Within transition-state theory on rev-vdW-DF2//r2SCAN+rVV10 (no better than guessing on published processes), the initial uptake of (cyclopentadienyl)tris(dimethylamido)hafnium after the inhibitor benzaldehyde (100 Pa; a layer with a one-molecule gap in each cell wherever it stays) on pair of bare Ru(0001) and, as its reference, amorphous HfO₂ with 6.7 OH/nm² (p_precursor = 10 Pa) (remark: this method missed its lab check on sticking probabilities; first steps on ideal surfaces, not a film's selectivity; one patch of a glass that a learned potential made; this approach missed its lab check on selectivity; uptake on Ru(0001) may be too high) is found to have a log10 uptake rate on Ru(0001) minus log10 uptake rate on HfO₂ at 150 °C of -6.3, a log10 uptake rate on Ru(0001) minus log10 uptake rate on HfO₂ at 250 °C of -7.2 and a log10 uptake rate on Ru(0001) minus log10 uptake rate on HfO₂ at 350 °C of -7.4.